Simulation summary

When Mg2CdZnO4 (R-3m) is calculated with MACE-MPA-0 (machine-learned potential), the bulk modulus is 146 GPa. We ran HISS+SOC on Pb5GeSn4 (I-4m2) (P = 4 GPa) and found that its calculated band gap is 0.00 eV. We ran GGA-PBEsol on CuNO3 (R-3c) and found that its lowest optical phonon at the zone centre (negative if imaginary) is 108.6 cm⁻¹, its mean lattice thermal conductivity at 300 K is 1.333 W/(m K), its lattice thermal conductivity across the c axis at 300 K is 1.373 W/(m K), its lattice thermal conductivity along the c axis at 300 K is 1.253 W/(m K) and its mean lattice thermal conductivity at 300 K with a single isotope of each element is 1.337 W/(m K). We ran GGA-PBEsol on B2 LuZn (Pm-3m) and found that its density of states within about 0.2 eV of the Fermi level is 0.847 states/eV per atom, its mean Fermi velocity is 3.998 10⁵ m/s, its shear modulus (Hill average) is 41.91 GPa, its Young's modulus (Hill average) is 106.1 GPa, its elastic constant C11 is 109.0 GPa and its elastic constant C12 is 58.49 GPa. We ran HISS on YMoGe (P4/nmm) (remark: doubtful) and found that its lowest optical phonon at the zone centre (negative if imaginary) is 115.4 cm⁻¹. We ran HSE06 hybrid DFT on CoBiTe (Pmn21) and found that its volume is 22.0 Å³/atom. We ran MACE-MPA-0 (machine-learned potential) on CdHgZn4Se2Te4 (C2) and found that its bulk modulus is 44 GPa. We ran r²SCAN+rVV10 on Sr2AuAl (R3m) and found that its volume is 35.3 Å³/atom. We ran GGA-PBEsol on anti-ThCr2Si2-type Gd2BiO2 (ε_[001] = +1%, uniaxial) (remark: without LO-TO splitting) and found that its top optical phonon is 506 cm-1. When GaAl2BSb4 (Pm) is calculated with SevenNet-l3i5 (machine-learned potential), the energy of formation is 0.05 eV/atom. When Hf4Al2SiGe3 (Cm) is calculated with GGA-PBEsol, the energy of formation is -0.60 eV/atom. When Ta3MoZn2C2 (P3m1) is calculated with r²SCAN+SOC, the density of states within about 0.2 eV of the Fermi level is 0.292 states/eV per atom. We ran r2SCAN meta-GGA on Na3Ca3AsSb2 (P-62m) and found that its lowest optical phonon at the zone centre (negative if imaginary) is 75.34 cm⁻¹. We ran MACE-MPA-0 (machine-learned potential) on Ru2Pt3Ag (P4/mmm) (at the lattice parameters of Ru2Ni3Ag) (remark: without LO-TO splitting) and found that its top optical phonon is 287 cm-1. We ran PET-OMat-S (machine-learned potential) on Ga3AlN3Sb (Cm) ((001) plane strained biaxially by +1.2%) and found that its lowest optical phonon at the zone centre (negative if imaginary) is 106.1 cm⁻¹. When Li2CdZnSb2 (R3m) is calculated with PET-MAD-S 1.6 (machine-learned potential), the bulk modulus is 42 GPa. When Al4NAs3 (Amm2) ((001) plane strained biaxially by +1.5%) is calculated with GFN1-xTB (tight binding) (remark: doubtful: it relaxed to a cell whose proportions differ from the given one's by over 8%), the volume is 18.3 Å³/atom. When TaPt2 (Immm) (+1.2% shear strain between [100] and [010]) is calculated with DFT-LDA, the calculated band gap is 0.00 eV. We ran r2SCAN meta-GGA on LaNbSe4 (I41/a) (remark: without LO-TO splitting) and found that its top optical phonon is 303 cm-1. We ran MACE-MPA-0 (machine-learned potential) on Sc2MgSi2 (P4/mbm) (remark: without LO-TO splitting) and found that its top optical phonon is 403 cm-1. When Ba4Zn2As3P (Cm) is calculated with GLLB-SC, the calculated band gap is 1.65 eV. When GeCrTe3 (R-3) is calculated with r²SCAN+rVV10, the calculated band gap is 0.59 eV. In the lab, it shows a band gap of 0.6 eV (indirect, approximate). We ran HSE06 hybrid DFT on NiAs-type AuSn (ε_[11-20] = +0.5%, uniaxial) and found that its calculated band gap is 0.00 eV. When unstrained AuSn (B8_1, P63/mmc) is measured, the band gap is 0 eV (a metal, no gap). We ran rVV10 on Mo4SSe5Te2 (Pm) and found that its volume is 22.2 Å³/atom.